Relaxed structures from a DFT study of these cases, among others:
- the reaction HfI3* + F* + HI(g) → HfI4* + HF(g) at the added Hf atom (originally bonded to 6 F) on HfF4(100) with one added HfF4 unit
- the reaction HfI4* → HfI4(g) at the added Hf atom (originally bonded to 6 F) on HfF4(100) with one added HfF4 unit
- the reaction Hf* + 4 F* → HfF4(g) at the added Hf atom (originally bonded to 6 F) on HfF4(100) with one added HfF4 unit
- the reaction Hf* + 4 F* + 4 HI(g) → HfI4(g) + 4 HF(g) at the added Hf atom (originally bonded to 6 F) on HfF4(100) with one added HfF4 unit
- the etch reaction HfF4(s) + 4 HI(g) → HfI4(g) + 4 HF(g) of bulk HfF4 (C2/c)
- the reaction HfI3* + F* + SiI4(g) → HfI4* + SiFI3(g) at the added Hf atom (originally bonded to 6 F) on HfF4(100) with one added HfF4 unit
- the reaction Hf* + 4 F* + 4 SiI4(g) → HfI4(g) + 4 SiFI3(g) at the added Hf atom (originally bonded to 6 F) on HfF4(100) with one added HfF4 unit
- the added Hf atom (originally bonded to 6 F) carrying 3 I (the surface has 3 F fewer) on HfF4(100) with one added HfF4 unit

They can include metastable forms and reference structures, such as a clean host or a free molecule. Learned potentials proposed many of the starting structures, and made any amorphous part.

A slab (F128Hf33I4), relaxed in r2SCAN+rVV10 with the first 54 atoms held:
165
Lattice="12.5099 0 0 -3.1301 12.1119 0 0 0 35" pbc="T T F"
F 6.862 3.337 6
F -0.847 4.198 6.009
F -0.958 9.393 6
F 3.844 10.254 6.009
F 12.185 1.041 6.611
F 3.534 3.062 6.595
F 4.365 7.097 6.611
F 8.224 9.118 6.595
F 9.27 5.714 6.898
F 1.45 11.769 6.898
F 7.005 0.626 7.086
F -0.815 6.682 7.086
F 9.272 3.13 7.294
F 1.452 9.186 7.294
Hf 7.364 2.529 7.61
Hf 10.753 4.718 7.566
Hf -0.456 8.585 7.61
Hf 2.933 10.774 7.566
F 1.586 2.205 8.095
F 6.276 8.261 8.095
F 4.196 5.037 8.199
F 8.885 11.093 8.199
F 5.468 2.561 8.308
F 10.158 8.617 8.308
F 11.482 2.902 8.389
F 3.661 8.958 8.389
Hf -0.117 1.059 8.47
Hf 3.429 3.119 8.461
Hf 4.573 7.115 8.47
Hf 8.118 9.175 8.461
F 7.421 4.031 8.985
F -0.319 5.206 9.028
F -0.399 10.087 8.985
F 4.371 11.262 9.028
F 1.973 4.347 9.243
F 6.662 10.404 9.243
F 10.512 0.708 9.254
F 3.602 1.217 9.28
F 8.157 1.512 9.276
F 6.129 6.044 9.302
F 2.691 6.764 9.254
F 8.292 7.274 9.28
F 0.337 7.568 9.277
F -1.691 12.1 9.302
F 9.638 5.04 9.384
F 1.818 11.096 9.384
F 0.243 1.979 10.409
F 4.248 3.604 10.396
Hf 7.881 5.522 10.368
Hf 1.084 5.927 10.354
F 4.932 8.034 10.409
F 8.938 9.661 10.396
Hf 0.06 11.578 10.368
Hf 5.774 11.983 10.354
F 7.16 0.307 11.418
F 6.279 4.596 11.411
F 2.772 5.399 11.431
F -0.661 6.382 11.41
F 0.856 9.96 11.445
F 5.298 10.254 11.445
F -1.525 10.655 11.419
F 7.465 11.45 11.411
F 4.667 0.379 11.514
F 2.29 0.925 11.519
F 9.447 1.51 11.518
F 8.65 3.91 11.45
F 0.607 4.207 11.469
F 9.351 6.465 11.488
F 6.971 6.967 11.526
F 1.614 7.571 11.511
F -0.002 0.39 12.324
Hf 0.915 2.267 12.335
Hf 4.389 4.424 12.313
Hf 5.606 8.328 12.337
Hf 9.074 10.484 12.308
F 2.781 3.083 12.365
F 4.686 6.442 12.355
F 7.479 9.127 12.357
F 5.166 2.57 12.742
F 11.434 2.579 12.726
F 3.603 8.62 12.719
F 9.87 8.633 12.733
F 10.324 4.76 13.025
Hf 5.972 0.712 13.127
F 7.549 2.077 13.087
Hf 9.427 2.872 13.117
Hf 10.639 6.768 13.103
F -0.258 8.114 13.144
Hf 1.611 8.933 13.113
F 2.547 10.804 13.081
F 5.697 4.761 13.923
F -0.222 5.747 13.908
F 5.585 9.683 13.916
F 0.268 10.298 13.929
F -2.147 10.83 13.934
F 7.857 10.961 13.946
F 4.054 0.536 13.994
F 9.739 1.007 14.044
F 1.588 1.194 14.027
F 0.932 3.59 13.976
F 8.075 4.187 14.007
F 3.184 4.867 14.015
F 8.69 6.574 13.97
F 1.929 7.013 13.98
F 6.289 7.278 14.045
F 4.491 11.868 13.957
F 10.171 3.264 15.007
Hf 1.415 5.294 15.041
F -1.771 7.437 15.037
F 6.108 1.456 15.077
Hf 7.156 5.683 15.094
F 2.296 9.237 15.054
Hf 6.146 11.317 15.091
Hf -0.653 11.734 15.079
F 6.975 9.684 16.035
F 0.487 6.851 16.097
F -1.003 9.883 16.069
F 4.49 10.495 16.116
F 8.392 0.754 16.228
F 2.937 1.263 16.249
F 2.296 3.767 16.216
F 6.716 3.884 16.193
F -0.139 4.424 16.181
F 8.877 5.206 16.198
F 5.377 5.991 16.154
F 1.065 11.265 16.219
F -2.287 11.958 16.317
F 2.759 6.138 16.404
F 7.512 7.221 16.432
F 7.588 12.042 16.366
Hf 6.947 1.986 17.004
F 11.297 2.223 16.993
Hf 10.463 4.102 16.962
Hf -0.946 8.047 16.965
Hf 2.634 10.172 16.987
F 3.728 8.36 17.088
F 9.578 8.533 17.073
F 6.2 0.066 17.341
F 4.909 2.384 17.254
F 8.771 2.945 17.288
F 10.871 6.112 17.287
F 0.98 8.944 17.31
F 1.053 1.97 17.676
Hf 2.971 2.678 17.792
Hf 4.199 6.549 17.796
Hf 12.044 0.509 17.886
Hf 7.607 8.766 17.879
F 4.044 4.523 18.059
F 8.655 10.583 18.155
F 5.947 7.273 18.379
F 6.165 9.842 18.51
F 10.672 4.02 18.823
F -0.955 8.072 18.834
F 2.808 10.07 18.844
F 3.281 1.051 18.936
F 6.906 2.135 18.872
F 10.708 0.842 19.157
F 0.876 0.213 19.407
F 3.205 6.786 19.367
F 8.322 7.983 19.43
I 1.734 3.705 20.12
Hf 2.377 0.654 20.901
I -0.075 10.197 21.049
I 4.598 1.715 22.025
I 0.504 0.907 22.803

A slab (F128Hf33I4), relaxed in r2SCAN+rVV10 with the first 54 atoms held:
165
Lattice="12.5099 0 0 -3.1301 12.1119 0 0 0 35" pbc="T T F"
F 6.862 3.337 6
F -0.847 4.198 6.009
F -0.958 9.393 6
F 3.844 10.254 6.009
F 12.185 1.041 6.611
F 3.534 3.062 6.595
F 4.365 7.097 6.611
F 8.224 9.118 6.595
F 9.27 5.714 6.898
F 1.45 11.769 6.898
F 7.005 0.626 7.086
F -0.815 6.682 7.086
F 9.272 3.13 7.294
F 1.452 9.186 7.294
Hf 7.364 2.529 7.61
Hf 10.753 4.718 7.566
Hf -0.456 8.585 7.61
Hf 2.933 10.774 7.566
F 1.586 2.205 8.095
F 6.276 8.261 8.095
F 4.196 5.037 8.199
F 8.885 11.093 8.199
F 5.468 2.561 8.308
F 10.158 8.617 8.308
F 11.482 2.902 8.389
F 3.661 8.958 8.389
Hf -0.117 1.059 8.47
Hf 3.429 3.119 8.461
Hf 4.573 7.115 8.47
Hf 8.118 9.175 8.461
F 7.421 4.031 8.985
F -0.319 5.206 9.028
F -0.399 10.087 8.985
F 4.371 11.262 9.028
F 1.973 4.347 9.243
F 6.662 10.404 9.243
F 10.512 0.708 9.254
F 3.602 1.217 9.28
F 8.157 1.512 9.276
F 6.129 6.044 9.302
F 2.691 6.764 9.254
F 8.292 7.274 9.28
F 0.337 7.568 9.277
F -1.691 12.1 9.302
F 9.638 5.04 9.384
F 1.818 11.096 9.384
F 0.243 1.979 10.409
F 4.248 3.604 10.396
Hf 7.881 5.522 10.368
Hf 1.084 5.927 10.354
F 4.932 8.034 10.409
F 8.938 9.661 10.396
Hf 0.06 11.578 10.368
Hf 5.774 11.983 10.354
F 7.168 0.291 11.425
F 6.285 4.591 11.413
F 2.772 5.398 11.43
F -0.667 6.392 11.401
F 0.844 9.946 11.429
F 5.301 10.249 11.442
F -1.529 10.66 11.425
F 7.463 11.448 11.413
F 4.657 0.384 11.519
F 2.286 0.928 11.512
F 9.461 1.518 11.502
F 8.667 3.923 11.458
F 0.603 4.208 11.471
F 9.355 6.46 11.491
F 6.972 6.964 11.53
F 1.61 7.563 11.524
F -0.01 0.393 12.33
Hf 0.914 2.266 12.334
Hf 4.39 4.423 12.311
F 4.69 6.438 12.347
Hf 5.605 8.327 12.337
Hf 9.069 10.483 12.311
F 2.78 3.084 12.361
F 7.478 9.122 12.357
F 5.162 2.57 12.725
F 11.434 2.584 12.742
F 3.605 8.609 12.718
F 9.869 8.633 12.748
F 7.555 2.071 13.035
F 2.559 10.802 13.015
Hf 5.974 0.719 13.127
Hf 9.423 2.866 13.119
F 10.32 4.763 13.078
Hf 10.643 6.767 13.103
Hf 1.615 8.943 13.107
F -0.261 8.125 13.166
F -0.172 5.751 13.846
F 5.688 4.763 13.933
F 5.57 9.702 13.909
F 0.275 10.322 13.901
F -2.159 10.836 13.942
F 7.851 10.944 13.948
F 4.107 0.522 14.046
F 9.708 0.971 14.009
F 1.615 1.178 14.007
F 0.944 3.571 13.986
F 8.055 4.177 14.01
F 3.177 4.872 14.01
F 8.664 6.585 13.952
F 1.939 7.052 14.018
F 4.424 11.871 14.049
F 6.263 7.287 14.059
F 6.144 1.605 15.028
F 10.115 3.217 15.026
Hf 1.415 5.297 15.033
F 2.325 9.313 15.038
Hf 7.156 5.692 15.094
F -1.772 7.353 15.052
Hf 6.142 11.305 15.105
Hf -0.654 11.72 15.079
F 6.976 9.665 16.035
F -1.03 9.826 16
F -0.191 4.429 16.118
F 0.47 6.809 16.12
F 8.438 0.783 16.238
F 2.938 1.301 16.194
F 6.751 3.933 16.237
F 8.922 5.235 16.17
F 5.366 5.97 16.18
F 4.531 10.474 16.187
F 2.252 3.793 16.265
F 0.98 11.232 16.282
F 7.62 12.022 16.333
F 2.768 6.151 16.379
F -2.238 11.971 16.36
F 7.495 7.206 16.451
Hf 6.973 2.005 16.971
F 11.28 2.211 16.952
Hf 10.467 4.106 16.967
Hf -0.951 8.043 16.98
F 9.568 8.508 17.049
Hf 2.623 10.188 16.996
F 6.158 0.097 17.103
F 3.682 8.36 17.116
F 1.002 8.907 17.248
F 4.937 2.422 17.257
F 8.77 2.99 17.349
F 10.886 6.122 17.391
F 1.017 2.058 17.725
Hf 2.99 2.622 17.776
Hf 4.174 6.541 17.803
Hf 12.033 0.525 17.88
Hf 7.62 8.77 17.884
F 3.92 4.516 18.12
F 8.685 10.584 18.136
F 5.908 7.306 18.381
F 6.22 9.872 18.55
F 3.272 0.868 18.79
F 6.928 1.964 18.843
F 10.792 3.972 18.81
F -0.959 8.294 18.834
F 10.651 0.814 19.109
F 0.855 0.268 19.387
F 3.175 6.739 19.377
F 8.33 7.939 19.413
F 2.382 2.967 19.623
I 2.813 10.29 19.675
Hf 2.369 0.949 20.788
I -0.723 10.551 21.714
I 4.71 1.848 21.798
I 0.468 2.125 22.272

A slab (F128Hf33I4), relaxed in r2SCAN+rVV10 with the first 54 atoms held:
165
Lattice="12.5099 0 0 -3.1301 12.1119 0 0 0 35" pbc="T T F"
F 6.862 3.337 6
F -0.847 4.198 6.009
F -0.958 9.393 6
F 3.844 10.254 6.009
F 12.185 1.041 6.611
F 3.534 3.062 6.595
F 4.365 7.097 6.611
F 8.224 9.118 6.595
F 9.27 5.714 6.898
F 1.45 11.769 6.898
F 7.005 0.626 7.086
F -0.815 6.682 7.086
F 9.272 3.13 7.294
F 1.452 9.186 7.294
Hf 7.364 2.529 7.61
Hf 10.753 4.718 7.566
Hf -0.456 8.585 7.61
Hf 2.933 10.774 7.566
F 1.586 2.205 8.095
F 6.276 8.261 8.095
F 4.196 5.037 8.199
F 8.885 11.093 8.199
F 5.468 2.561 8.308
F 10.158 8.617 8.308
F 11.482 2.902 8.389
F 3.661 8.958 8.389
Hf -0.117 1.059 8.47
Hf 3.429 3.119 8.461
Hf 4.573 7.115 8.47
Hf 8.118 9.175 8.461
F 7.421 4.031 8.985
F -0.319 5.206 9.028
F -0.399 10.087 8.985
F 4.371 11.262 9.028
F 1.973 4.347 9.243
F 6.662 10.404 9.243
F 10.512 0.708 9.254
F 3.602 1.217 9.28
F 8.157 1.512 9.276
F 6.129 6.044 9.302
F 2.691 6.764 9.254
F 8.292 7.274 9.28
F 0.337 7.568 9.277
F -1.691 12.1 9.302
F 9.638 5.04 9.384
F 1.818 11.096 9.384
F 0.243 1.979 10.409
F 4.248 3.604 10.396
Hf 7.881 5.522 10.368
Hf 1.084 5.927 10.354
F 4.932 8.034 10.409
F 8.938 9.661 10.396
Hf 0.06 11.578 10.368
Hf 5.774 11.983 10.354
F 7.155 0.312 11.414
F 6.277 4.605 11.411
F 2.778 5.402 11.417
F -0.654 6.356 11.43
F 5.3 10.258 11.446
F -1.527 10.655 11.408
F 7.472 11.458 11.413
F 4.669 0.38 11.511
F 2.293 0.928 11.518
F 9.433 1.506 11.531
F 8.639 3.906 11.459
F 0.616 4.2 11.456
F 9.349 6.461 11.498
F 6.977 6.979 11.516
F 1.625 7.572 11.505
F 0.852 9.969 11.459
F 0.009 0.393 12.344
Hf 0.915 2.27 12.335
Hf 4.382 4.427 12.313
Hf 5.61 8.327 12.334
Hf 9.082 10.486 12.309
F 2.781 3.086 12.377
F 4.691 6.445 12.353
F 7.481 9.14 12.363
F 5.167 2.567 12.738
F 11.425 2.571 12.708
F 3.605 8.621 12.717
F 9.862 8.632 12.725
F 10.322 4.757 13.013
Hf 5.971 0.71 13.121
F 7.549 2.073 13.113
Hf 9.43 2.877 13.125
Hf 10.634 6.774 13.119
F -0.261 8.105 13.097
Hf 1.61 8.92 13.113
F 2.529 10.807 13.097
F 0.879 3.621 13.942
F 5.693 4.751 13.919
F 5.6 9.677 13.914
F -2.107 10.825 13.916
F 4.504 11.856 13.928
F 4.027 0.536 13.979
F 1.619 1.228 14.039
F 8.081 4.178 14.038
F 3.167 4.911 13.983
F -0.288 5.757 14.005
F 8.716 6.56 14.009
F 1.885 7 13.997
F 6.312 7.267 14.027
F 0.269 10.244 13.989
F 7.878 10.982 13.962
F 9.75 1.018 14.063
F 10.211 3.278 15.018
F -1.753 7.559 15.027
F 2.341 9.207 15.032
F 6.07 1.416 15.08
Hf 1.401 5.271 15.07
Hf 7.135 5.672 15.103
Hf 6.147 11.322 15.077
Hf -0.628 11.746 15.087
F 2.369 3.622 15.995
F 7.008 9.705 16.022
F 5.36 6.013 16.126
F 0.494 6.86 16.135
F 4.524 10.463 16.09
F 1.148 11.248 16.149
F -2.43 12.051 16.134
F 8.336 0.746 16.193
F 6.659 3.866 16.198
F -0.117 4.382 16.25
F 8.849 5.204 16.231
F -1.033 9.994 16.194
F 2.88 1.126 16.434
F 7.501 7.226 16.416
F 7.504 12.081 16.444
F 2.725 5.985 16.488
F 3.732 8.248 16.938
Hf 2.686 10.117 16.948
Hf 6.897 1.963 17.011
Hf 10.438 4.12 16.978
Hf -0.944 8.087 16.981
F 11.205 2.206 17.141
F 9.565 8.537 17.093
F 8.733 2.934 17.238
F 4.865 2.285 17.315
F 10.872 6.146 17.263
F 0.998 8.969 17.307
F 6.225 0.004 17.38
F 0.995 1.996 17.742
Hf 12.12 0.47 17.796
Hf 2.904 2.809 17.788
Hf 4.198 6.506 17.823
Hf 7.577 8.748 17.871
F 4.282 4.496 18.093
F 8.583 10.594 18.135
F 5.952 7.261 18.368
F 6.13 9.829 18.487
F 1.889 4.205 18.596
F 10.478 4.13 18.85
F -0.955 8.206 18.847
F 3.075 9.868 18.763
F -1.809 11.856 18.79
F 6.943 2.087 18.884
F 2.925 1.676 19.421
F 3.259 6.814 19.408
F 8.296 7.996 19.436
I 11.262 1.136 20.314
Hf 1.962 0.118 20.756
I 1.322 11.292 20.906
I -2.388 10.092 21.811
I 1.888 2.007 22.669

A slab (F128Hf33I4), relaxed in r2SCAN+rVV10 with the first 54 atoms held:
165
Lattice="12.5099 0 0 -3.1301 12.1119 0 0 0 35" pbc="T T F"
F 6.862 3.337 6
F -0.847 4.198 6.009
F -0.958 9.393 6
F 3.844 10.254 6.009
F 12.185 1.041 6.611
F 3.534 3.062 6.595
F 4.365 7.097 6.611
F 8.224 9.118 6.595
F 9.27 5.714 6.898
F 1.45 11.769 6.898
F 7.005 0.626 7.086
F -0.815 6.682 7.086
F 9.272 3.13 7.294
F 1.452 9.186 7.294
Hf 7.364 2.529 7.61
Hf 10.753 4.718 7.566
Hf -0.456 8.585 7.61
Hf 2.933 10.774 7.566
F 1.586 2.205 8.095
F 6.276 8.261 8.095
F 4.196 5.037 8.199
F 8.885 11.093 8.199
F 5.468 2.561 8.308
F 10.158 8.617 8.308
F 11.482 2.902 8.389
F 3.661 8.958 8.389
Hf -0.117 1.059 8.47
Hf 3.429 3.119 8.461
Hf 4.573 7.115 8.47
Hf 8.118 9.175 8.461
F 7.421 4.031 8.985
F -0.319 5.206 9.028
F -0.399 10.087 8.985
F 4.371 11.262 9.028
F 1.973 4.347 9.243
F 6.662 10.404 9.243
F 10.512 0.708 9.254
F 3.602 1.217 9.28
F 8.157 1.512 9.276
F 6.129 6.044 9.302
F 2.691 6.764 9.254
F 8.292 7.274 9.28
F 0.337 7.568 9.277
F -1.691 12.1 9.302
F 9.638 5.04 9.384
F 1.818 11.096 9.384
F 0.243 1.979 10.409
F 4.248 3.604 10.396
Hf 7.881 5.522 10.368
Hf 1.084 5.927 10.354
F 4.932 8.034 10.409
F 8.938 9.661 10.396
Hf 0.06 11.578 10.368
Hf 5.774 11.983 10.354
F 7.156 0.298 11.408
F 6.277 4.606 11.407
F 2.771 5.399 11.433
F -0.668 6.384 11.398
F 0.874 9.955 11.432
F -1.528 10.656 11.428
F 7.463 11.451 11.42
F 4.673 0.38 11.494
F 2.289 0.923 11.524
F 9.454 1.512 11.512
F 8.654 3.918 11.461
F 0.604 4.208 11.469
F 9.355 6.46 11.487
F 6.968 6.973 11.519
F 1.605 7.565 11.522
F 5.301 10.257 11.451
F -0.005 0.386 12.338
Hf 0.914 2.269 12.331
Hf 4.389 4.429 12.311
Hf 5.599 8.332 12.335
Hf 9.066 10.48 12.321
F 2.78 3.085 12.361
F 4.676 6.452 12.367
F 7.473 9.128 12.359
F 5.177 2.583 12.707
F 11.436 2.577 12.728
F 3.593 8.644 12.702
F 9.873 8.628 12.734
F 7.55 2.079 13.047
F 10.327 4.753 13.049
Hf 5.962 0.723 13.108
Hf 9.43 2.863 13.123
Hf 10.65 6.76 13.095
Hf 1.607 8.937 13.129
F 2.521 10.819 13.121
F -0.252 8.105 13.159
F 0.219 10.321 13.841
F 4.008 0.618 13.93
F 5.713 4.767 13.912
F -0.193 5.74 13.874
F 8.696 6.57 13.947
F 5.558 9.672 13.938
F 4.484 11.875 13.936
F 9.722 0.996 14.041
F 1.571 1.211 14.037
F 0.937 3.585 13.977
F 8.083 4.166 14.03
F 3.201 4.843 14.033
F 1.952 7.001 13.977
F 6.309 7.29 14.021
F -2.174 10.82 13.955
F 7.822 10.925 13.981
F 6.125 1.509 15.024
F 10.178 3.231 15.025
Hf 1.425 5.284 15.039
F -1.761 7.414 15.036
Hf -0.642 11.757 15.042
Hf 7.17 5.7 15.073
F 2.275 9.206 15.088
Hf 6.093 11.317 15.103
F 1.223 11.277 15.893
F 5.377 6.074 16.101
F 0.473 6.834 16.069
F -0.889 9.914 16.102
F 4.352 10.539 16.116
F 8.353 0.757 16.23
F 6.746 3.966 16.215
F -0.164 4.452 16.156
F 8.932 5.235 16.179
F 6.802 9.703 16.161
F 2.248 3.743 16.263
F -2.322 11.973 16.255
F 7.559 12.08 16.342
F 2.919 1.151 16.359
F 2.757 6.146 16.408
F 7.542 7.238 16.384
Hf 6.917 2.035 16.961
F 11.416 2.254 17.01
Hf 10.472 4.105 16.967
Hf -0.936 8.048 16.959
F 9.599 8.535 16.978
Hf 2.517 10.225 17.041
F 4.902 2.469 17.062
F 3.653 8.433 17.219
F 6.11 0.152 17.293
F 8.78 2.941 17.276
F 1.075 8.798 17.317
F 10.905 6.133 17.378
Hf 12.061 0.477 17.844
Hf 4.209 6.566 17.775
Hf 3.015 2.702 17.859
Hf 7.665 8.722 17.879
F 1.131 1.824 17.963
F 4.186 4.562 18.008
F 8.681 10.549 17.999
F 5.967 7.319 18.323
F 0.937 10.992 18.326
F 6.811 2.19 18.832
F 10.658 3.998 18.829
F -0.985 8.33 18.812
F 6.394 9.792 18.806
F 10.676 0.765 19.081
F 3.684 1.253 19.078
F 2.253 3.66 19.295
F 8.463 7.799 19.311
F 3.295 6.737 19.403
I 3.544 10.452 19.795
Hf 0.882 11.558 20.306
I -2.042 11.737 20.274
I 0.43 9.449 21.919
I 4.897 1.238 22.101
